Computed values

4H-SiC, Y at the C position (Y_C), 4H phase, Y displaced from the quasi-cubic C site into an interstitial-vacancy-like geometry, +3 charge state, without phonon-electron scattering, isotropic average by HSE06 (partly with r2SCAN force constants) + T-matrix and Boltzmann transport (remark: the same calculation in r2SCAN missed its lab check on dopants that give free carriers; the defect's scattering is probably a little low; rough, as it's largely extrapolated to long waves; from a small supercell, whose images affect the defect strongly) → phonon thermal conductivity at room temperature and a defect density of 1 × 10²¹ cm⁻³ 48.5 W/(m K)
clean W(110), reaction MoCl5 → MoCl4* + Cl* at a full inhibitor layer of 1,3-dimethylimidazol-2-ylidene (bound by IMe → C5H7N2* + ½ H2; 3.4 per nm²), 1.48 nm² slab cell, gas phase at 10 Pa by transition-state theory on optB88-vdW//r2SCAN+rVV10 (remark: not checked against measurements; an unconfirmed saddle; the inhibitors move aside, over an unknown barrier; with estimated vibrations) → Arrhenius activation energy for reaction from the adsorbed state (400 °C) 0.14 eV, log10 of the surface reaction rate constant relative to the adsorbed state, k in s⁻¹, T = 400 °C 12.1, log10 of the backward rate constant (s⁻¹) at 400 °C 10.0, log10 of the one-way (forward) rate per site in s⁻¹ at 400 °C, with no reverse reaction 4.1
*CH3C(N)CH2O → *CH3C(N)CHO + *H over Cu(111) by RPBE//rev-vdW-DF2 (remark: not checked against measurements) → reaction energy with each species adsorbed separately 0.07 eV
low-density a-InGaZnO4 (ρ = 5.53 g/cm³), Zn atom (neighbours O at 1.97, 2.00, 2.02, 2.08 and 2.27 Å; nearest metal Ga at 2.77 Å; 2.77 Å from the defect) at interstitial H (charge 0; as H on metal; nearest metals Zn at 1.8 Å, Zn at 1.8 Å, Zn at 2.8 Å, Ga at 3.1 Å and Ga at 3.1 Å) by DFT-r2SCAN (remark: a learned potential made the glass; the structure isn't a minimum in HSE06; the isotropic part lacks core polarization; this form is never the stable one in HSE06) → isotropic ⁶⁷Zn hyperfine coupling constant -7.9 MHz, smallest-magnitude ⁶⁷Zn A-tensor principal component -7.0 MHz, principal value of A(⁶⁷Zn) with the second-largest magnitude -7.9 MHz, largest-magnitude principal value of the ⁶⁷Zn hyperfine tensor -8.7 MHz
CaPdCd2 in Pnma, DFT-r2SCAN optimised structure, c_0 < a_0 < b_0 by LAK → ⟨v_F⟩ 6.06 ×10⁵ m/s
fluorinated m-HfO2(-111) with 18.3 F/nm², etch step *HfF4 + HCl(g) → *HfF4-Cl + H (on 1 O) (HCl splitting its H-Cl bond), starting geometry around one Hf atom: Hf-O bonds of 1.96, 1.98, 2.22 Å, Hf-F bonds of 2.01, 2.05, 2.14, 2.34 Å, in a cell of 1.31 nm² by r2SCAN+rVV10 (remark: the surface is metastable, as it has a lower form) → Bader charge of the reacting Hf at the TS 2.77 e, Bader charge of the reacting O at the TS -1.31 e, Bader charge of the reacting Cl at the TS -0.54 e, Bader charge of the reacting H at the TS 0.55 e
gaseous Pt(CO)3(NH3)⁻, doublet, in loosely held pieces, anion of: amminetricarbonylplatinum by ωB97X-D3(BJ) → energy of zero-point vibrations 1.594 eV
reaction Ru(EtCp)2* + O* → Ru(cyclo[C(CHCH3)CHCHCHCH])(EtCp)* + OH* on Ru(0001) precovered with 5.0 O per nm², supercell area of 1.59 nm² by optB88-vdW//rev-vdW-DF2 (remark: the same calculation in rev-vdW-DF2 missed its lab check on clean surfaces' barriers; no saddle, and the path may rise further) → barrier along the proposed path, relative to the separately adsorbed reactants 1.40 eV
amorphous multicomponent oxide with In, Ga and Zn cations in a mole ratio of 1:2:1, O atom (bonded to 1 In and 2 Ga; 3.51 Å from the defect) at an O vacancy holding one H (charge -1; as H on metal; the missing O was bonded to 1 In and 2 Ga; nearest metals Ga at 1.9 Å, In at 2.5 Å, Ga at 2.7 Å, In at 3.0 Å and In at 3.6 Å) by DFT-r2SCAN (remark: not checked against measurements; a learned potential made the glass; metals trap two of the electrons, and in HSE06 such forms are almost never as stable as charge +1; includes a lasting rearrangement of the glass; without the cell's charged background, about 0.2 eV higher per unit of positive charge; with the core hole its sign may differ) → O 1s binding energy shift without final-state effects, relative to the O average in the defect-free film 0.19 eV, defect-induced initial-state shift in the O 1s binding energy of the same atom -0.02 eV
Si2N2O in Cmc21, vacancy–O complex (V_Si–O_N), charge -2, spin 1/2, about C1 symmetry, nucleus: Si with 1 O at 1.63 Å and 3 N at 1.66 to 1.73 Å, 1.66 Å from the atom with the most spin by DFT-HSE06 → integrated spin magnetization in the atom's Voronoi volume 0.008 electrons, s-orbital spin population in the atom's PAW sphere -0.003 electrons, site-projected net spin of p character (PAW sphere) -0.004 electrons, d-projected spin magnetization within the atom's PAW sphere 0.009 electrons
Σ13 (510)[001] symmetric tilt grain boundary in diamond-cubic Si by DFT-r2SCAN (remark: from thin grains and few k-points, so it can be tenths of an eV off; a lower structure may exist) → topmost occupied level with respect to the bulk VBM -0.27 eV, lowest empty level referenced to the bulk CBM 0.01 eV
a shorted capacitor of polar (Pca21) Hf0.5Zr0.5O2 (001) between NiO2-ended LaNiO3(001) electrodes, 8 cation planes thick, ordered alloy, cubic perovskite LaNiO3 strained to fit the film, abrupt single-domain model, polarization counted from cubic fluorite by HSE06 band edges on the r2SCAN+rVV10 line-up (remark: this method missed its lab check; the electrode is strained by up to 6.2%; an electrode reconstructed; a band edge is near the Fermi level in r2SCAN+rVV10, so carriers may spill into the film) → electron barrier height for polarization directed away from the interface 5.02 eV, electron injection barrier at the electrode to which the polarization points 4.63 eV, hole barrier height for polarization directed away from the interface 0.74 eV, p-type Schottky barrier with polarisation pointing towards the interface 1.14 eV